DFT results

Task: estimate the optB88-vdW//rev-vdW-DF2 result for the reaction Ir(EtCp)(chd)* → Ir(chd)* + (EtCp)* on Ir(111) precovered with 5.0 O per nm² (1.61 nm² cell, chd: 1,3-cyclohexadiene) (remark: the same calculation in rev-vdW-DF2 missed its lab check on clean surfaces' barriers; any barrier to entering the layer is left out; DFT didn't follow the whole path).
Answer: energy of the transition state relative to the gas-phase reactant -0.52 eV

Q: What does r2SCAN meta-GGA give for AlAs (F-43m) (under a constant hydrostatic tension of 2 GPa, in tension along [100], other stresses relaxed, stress and strain counted from the hydrostatic state)?
A: The transverse strain (along [010], at 15% tensile strain) is -3.2 %, the transverse strain (along [010], at 17.5% tensile strain) is -3.5 %, the transverse strain (along [010], at 20% tensile strain) is -3.7 %, the transverse strain (along [010], at 22.5% tensile strain) is -3.8 %, the transverse strain (along [010], at 25% tensile strain) is -3.9 % and the transverse strain (along [010], at 27.5% tensile strain) is -3.9 %.

Task: estimate the r2SCAN+rVV10 result for Pt(MeCp)Me3 adsorbed on bare Si(100), with buckled dimers (p(2×2)) (0.85 intact molecules per nm²) (remark: this method missed its lab check; partly dissociated, with a bond stretched by over 18%; at best metastable, as a reacted form is lower in r2SCAN+rVV10).
Answer: adsorption energy (negative if bound) -2.90 eV

Task: estimate the r2SCAN+rVV10 result for a top Co atom (originally bonded to 5 Cl) carrying 1 OH (the surface has 1 Cl fewer) on CoCl2(10-14) surface (surface area of 1.49 nm² per cell).
Answer: Bader charge of the Co atom 1.25 e, total Bader charge of the ligands -0.65 e, outward displacement of the Co atom -0.23 Å, length of the Co atom's shortest bond to the surface 2.32 Å and number of the Co atom's remaining bonds to the surface 4